{"formula": "near-interfacial V_O in an amorphous HfO2/InGaZnO4 bilayer, both layers amorphous", "case": "at a depth of 5.2 Å in amorphous InGaZnO4 from interface 2, with 1 Ga and 2 In nearest neighbors", "xc": "HSE06 hybrid DFT", "remark": "one site in one model", "M_tot (spin) for charge state +1 [μ_B]": 1, "shortest distance between neighbouring atoms across the vacancy, Ga-In, charge state +1 [Å]": 3.15, "max. Hirshfeld spin per atom (In, q = +1) [μ_B]": 0.36}
{"formula": "S-site Pb in free-standing 2H-MoS2 single layer", "xc": "HSE06 hybrid DFT", "remark": "such sites, shapes and spins missed their lab check", "overall spin moment when the charge is 0 [μ_B]": 2, "nearest-neighbour Pb–Mo distance in charge state 0 [Å]": 3.07, "Bader charge of the Pb atom in charge state 0 [e]": 0.65, "overall spin moment when the charge is -1 [μ_B]": 1, "nearest-neighbour Pb–Mo distance in charge state -1 [Å]": 2.99, "Bader charge of the Pb atom in charge state -1 [e]": 0.49}
{"formula": "interstitial O near the a-Al2O3/a-InGaZn4O7 interface", "case": "host a-Al2O3, depth from interface 2: 5.4 Å, bonded neighbors: 1 O at q = +2, 4 Al at q = -2", "xc": "HSE06 hybrid DFT", "remark": "one site in one model; its depth differs with its charge", "M_tot (spin) for charge state -1 [μ_B]": 1, "nearest-neighbor distance of the O atom, to Al, charge state -1 [Å]": 1.874, "IAO charge on the oxygen atom (q = -1) [e]": -0.62, "max. Hirshfeld spin per atom (O, q = -1) [μ_B]": 0.54}
{"formula": "an O vacancy with added S near the interface of amorphous SiO2 on amorphous InGaZnO4", "case": "1.3 Å into the amorphous InGaZnO4 from interface 1", "xc": "HSE06 hybrid DFT", "remark": "one site in one model", "M_tot (spin) for charge state 0 [μ_B]": 0.00, "nearest-neighbor distance of the S atom, to Ga, charge state 0 [Å]": 2.234, "IAO charge on the sulfur atom (q = 0) [e]": -0.46}
{"formula": "regular O atom (as a self-trapping site) near the interface of amorphous HfO2 on amorphous In3GaZn2O8", "case": "d = 5.3 Å from interface 2 into a-HfO2, local coordination 2 × Hf", "xc": "HSE06 hybrid DFT", "remark": "one site in one model", "M_tot (spin) for charge state 0 [μ_B]": 0.00}
{"formula": "S vacancy with added 2 F near the interface of amorphous SiO2 on monolayer MoS2", "case": "within 1L MoS2, 1.5 Å away from interface no. 1", "xc": "HSE06+D3(BJ)", "remark": "one site in one model", "M_tot (spin) for charge state +2 [μ_B]": 0.00}
{"formula": "defect complex of Al_In and H near the interface of amorphous HfO2 on amorphous In2O3", "case": "3.0 Å into the a-In2O3 from interface 1", "xc": "HSE06 hybrid DFT", "remark": "one site in one model", "M_tot (spin) for charge state +2 [μ_B]": 1, "max. Hirshfeld spin per atom (O, q = +2) [μ_B]": 0.53}
{"formula": "an O vacancy near the interface of HfSiO4 on Si(001)", "case": "5.7 Å into the amorphous HfSiO4 from interface 2, the lower (001) face of Si against HfSiO4, at a site bonded to 2 Si", "xc": "HSE06 hybrid DFT", "remark": "one site in one model", "M_tot (spin) for charge state +2 [μ_B]": 0.00, "R_min(Si-Si) across the vacancy (charge +2) [Å]": 3.85}
{"formula": "missing O atom near the interface of an Al2O3 film on Si(001)", "case": "4.3 Å inside amorphous Al2O3 from interface 1 between Al2O3 and the upper (001) surface of Si, 3-fold Al-coordinated site", "xc": "HSE06 hybrid DFT", "remark": "one site in one model", "M_tot (spin) for charge state +1 [μ_B]": 1, "R_min(Al-Al) across the vacancy (charge +1) [Å]": 3.41, "max. Hirshfeld spin per atom (Al, q = +1) [μ_B]": 0.41}
{"formula": "Si vacancy near the interface of HfO2/SiO2 on Si0.75Ge0.25(001) strained to Si", "case": "7.3 Å into the Si0.75Ge0.25 from interface 1, the upper (001) face of Si0.75Ge0.25 against SiO2, at a site bonded to 2 Ge + 2 Si", "xc": "HSE06 hybrid DFT", "remark": "one site in one model", "M_tot (spin) for charge state -1 [μ_B]": 1, "shortest distance between neighbouring atoms across the vacancy, Si-Ge, charge state -1 [Å]": 2.89, "max. Hirshfeld spin per atom (Si, q = -1) [μ_B]": 0.30}
{"formula": "interstitial O near the a-HfO2/a-InGaZn4O7 interface", "case": "2.8 Å into the amorphous InGaZn4O7 from interface 1, bonded to 1 In + 1 O + 1 Zn at charge +1, bonded to 1 Ga + 3 Zn at charge -2", "xc": "HSE06 hybrid DFT", "remark": "one site in one model", "M_tot (spin) for charge state +1 [μ_B]": 1, "shortest bond length of the O atom, to O, charge state +1 [Å]": 1.308, "IAO charge on the oxygen atom (q = +1) [e]": -0.33, "max. Hirshfeld spin per atom (O, q = +1) [μ_B]": 0.48}
{"formula": "an adatom of F on free-standing monolayer 1T-HfSe2", "xc": "HSE06 hybrid DFT", "remark": "such sites, shapes and spins missed their lab check", "overall spin moment when the charge is -1 [μ_B]": 0.0, "nearest-neighbour F–Hf distance in charge state -1 [Å]": 1.92, "height of fluorine above the surface atomic plane of the 2D layer (charge state -1) [Å]": 1.16, "Bader charge of the F atom in charge state -1 [e]": -0.72}
{"formula": "trivalent silicon defect (bonded to two Si and one O) capped with H near the (001) Si/HfO2 interface", "case": "distance from interface 1 0.5 Å, within Si, upper (001) face adjoining HfO2", "xc": "HSE06 hybrid DFT", "remark": "one site in one model", "M_tot (spin) for charge state 0 [μ_B]": 0.00}
{"formula": "defect complex of Al_Ga and F near the interface of amorphous Al2O3 on amorphous InGaZnO4", "case": "6.3 Å into the a-InGaZnO4 from interface 1", "xc": "HSE06 hybrid DFT", "remark": "one site in one model", "M_tot (spin) for charge state -1 [μ_B]": 0.00}
{"formula": "Cl_S defect in freestanding single-layer 2H-WS2 at +4% biaxial strain", "xc": "HSE06 hybrid DFT", "remark": "such sites, shapes and spins missed their lab check", "overall spin moment when the charge is +1 [μ_B]": 0.0, "nearest-neighbour Cl–W distance in charge state +1 [Å]": 2.50, "Bader charge of the Cl atom in charge state +1 [e]": -0.55}
{"formula": "Si vacancy near the Si4O5N2/Si(001) interface", "case": "1.8 Å into the Si from interface 2, Si coordination 4", "xc": "HSE06 hybrid DFT", "remark": "one site in one model", "M_tot (spin) for charge state +2 [μ_B]": 0.00, "R_min(Si-Si) across the vacancy (charge +2) [Å]": 3.64}
{"formula": "one F atom + free-standing SV graphene (one C vacancy)", "case": "at the transition state for permeation", "xc": "rev-vdW-DF2 on r2SCAN+rVV10 geometries", "total magnetic moment μ_tot (spin contribution) [μ_B]": 1}
{"formula": "an O vacancy with added 2 H near the interface of amorphous Al2O3 on amorphous In3GaZn2O8", "case": "2.6 Å into the amorphous In3GaZn2O8 from interface 1", "xc": "HSE06 hybrid DFT", "remark": "one site in one model; the passivant doesn't stay bonded at the defect", "M_tot (spin) for charge state +2 [μ_B]": 0.00}
{"formula": "an O vacancy near the interface of amorphous Al2O3 on amorphous SiO2", "case": "5.9 Å into the amorphous SiO2 from interface 2, at a site bonded to 2 Si", "xc": "HSE06 hybrid DFT", "remark": "one site in one model", "M_tot (spin) for charge state 0 [μ_B]": 0.00, "R_min(Si-Si) across the vacancy (charge 0) [Å]": 2.42}
{"formula": "O vacancy near where Al2O3 meets the (0001) face of 4H-SiC", "case": "1.8 Å deep in a-Al2O3 on C-face 4H-SiC (000-1), interface 2, 3 Al neighbours", "xc": "HSE06 hybrid DFT", "remark": "one site in one model", "M_tot (spin) for charge state +2 [μ_B]": 0.00, "R_min(Al-Al) across the vacancy (charge +2) [Å]": 3.55}
{"formula": "near-interfacial nitrogen vacancy in the Al2O3/Al0.25Ga0.75N(0001) system", "case": "Al2O3/Al0.25Ga0.75N(0001) (Ga face) interface 1, site in the Al0.25Ga0.75N 1.5 Å from the interface, 1 Al + 3 Ga neighbours", "xc": "HSE06 hybrid DFT", "remark": "one site in one model; the defect moves or rebonds away from this site", "M_tot (spin) for charge state +3 [μ_B]": 0.00, "R_min(Ga-Ga) across the vacancy (charge +3) [Å]": 2.93}
{"formula": "aluminum interstitial in amorphous MgAl2O4", "case": "defect charge 0, ensemble average over cells", "xc": "r2SCAN meta-GGA", "remark": "a learned potential made the glass", "net magnetic moment (spin) before the hop [μ_B]": 1, "NN distance of Al (initial state, IS, of the migration path) [Å]": 1.81, "E_strain of the glass (initial state of migration) [eV]": 5.25}
{"formula": "O vacancy decorated with 2 H atoms near the amorphous HfO2/amorphous InGa3Zn2O8 interface", "case": "2.5 Å into the a-InGa3Zn2O8 from interface 1", "xc": "HSE06 hybrid DFT", "remark": "one site in one model; the passivant doesn't stay bonded at the defect", "M_tot (spin) for charge state +4 [μ_B]": 0.00}
{"formula": "atomic neon (one atom) on a freestanding monolayer h-BN nanosheet with a single B-site vacancy", "case": "at the transition state for permeation", "xc": "RPBE-D3(0) on r2SCAN+rVV10 geometries", "total magnetic moment μ_tot (spin contribution) [μ_B]": 1, "size of the largest atomic moment that opposes the main one (in its PAW sphere) [μB]": 0.61, "size of the largest atomic moment (in its PAW sphere) [μB]": 0.62}
{"formula": "a vacancy of S beside a vacancy of S in the same plane in free-standing monolayer 1T-PtS2", "xc": "HSE06 hybrid DFT", "remark": "such sites, shapes and spins missed their lab check", "overall spin moment when the charge is +2 [μ_B]": 0.0, "overall spin moment when the charge is +1 [μ_B]": 1, "overall spin moment when the charge is 0 [μ_B]": 0.0, "overall spin moment when the charge is -1 [μ_B]": 1}
{"formula": "interstitial carbon near the 4H-SiC(11-20)/SiO2 interface", "case": "in a-SiO2, 2.2 Å from interface 1, bonded to 1 O + 1 Si for q = +2 and 1 O + 2 Si for q = -2", "xc": "HSE06 hybrid DFT", "remark": "one site in one model; the defect moves or rebonds away from this site", "M_tot (spin) for charge state +2 [μ_B]": 0.00, "nearest-neighbor distance of the C atom, to O, charge state +2 [Å]": 1.108, "IAO charge on the carbon atom (q = +2) [e]": 0.34}
{"formula": "an O vacancy near the interface of SiO2 on Si0.5Ge0.5(001) strained to Si", "case": "4.5 Å into the amorphous SiO2 from interface 2, at a site bonded to 2 Si", "xc": "HSE06 hybrid DFT", "remark": "one site in one model", "M_tot (spin) for charge state +1 [μ_B]": 1, "R_min(Si-Si) across the vacancy (charge +1) [Å]": 4.46, "max. Hirshfeld spin per atom (Si, q = +1) [μ_B]": 0.69}
{"formula": "Si2=N• dangling bond near the Si2N2O/Si(001) interface", "case": "4.7 Å into the a-Si2N2O from interface 2", "xc": "HSE06 hybrid DFT", "remark": "one site in one model", "M_tot (spin) for charge state -1 [μ_B]": 0.00, "nearest-neighbor distance of the N atom, to Si, charge state -1 [Å]": 1.618, "IAO charge on the nitrogen atom (q = -1) [e]": -1.18}
{"formula": "Mo on Se's site in free-standing monolayer 2H-MoSe2", "xc": "HSE06 hybrid DFT", "remark": "such sites, shapes and spins missed their lab check", "overall spin moment when the charge is +1 [μ_B]": 1, "overall spin moment when the charge is 0 [μ_B]": 2}
{"formula": "W_ad on free-standing ML 2H-MoTe2", "xc": "HSE06 hybrid DFT", "remark": "the same atoms are lower as another defect; such sites, shapes and spins missed their lab check", "overall spin moment when the charge is +1 [μ_B]": 5, "nearest-neighbour W–Te distance in charge state +1 [Å]": 2.64, "height of tungsten above the surface atomic plane of the 2D layer (charge state +1) [Å]": 1.43, "Bader charge of the W atom in charge state +1 [e]": 0.52, "overall spin moment when the charge is 0 [μ_B]": 6, "nearest-neighbour W–Te distance in charge state 0 [Å]": 2.72}
{"formula": "free-standing single layer of 1T-ZrS2 with one adsorbed bismuth atom", "xc": "HSE06 hybrid DFT", "remark": "such sites, shapes and spins missed their lab check", "overall spin moment when the charge is +2 [μ_B]": 1, "nearest-neighbour Bi–S distance in charge state +2 [Å]": 2.56, "height of bismuth above the surface atomic plane of the 2D layer (charge state +2) [Å]": 1.86, "Bader charge of the Bi atom in charge state +2 [e]": 1.09, "nearest-neighbour Bi–S distance in charge state +1 [Å]": 2.58, "height of bismuth above the surface atomic plane of the 2D layer (charge state +1) [Å]": 1.78}
{"formula": "V_N near the Si3N4/GaN interface on the polar faces of GaN", "case": "d = 6.0 Å from interface 2 into GaN, (000-1) N-face of GaN abutting Si3N4, NN: 4 Ga", "xc": "HSE06 hybrid DFT", "remark": "one site in one model", "M_tot (spin) for charge state +2 [μ_B]": 1, "R_min(Ga-Ga) across the vacancy (charge +2) [Å]": 3.52, "max. Hirshfeld spin per atom (Ga, q = +2) [μ_B]": 0.14}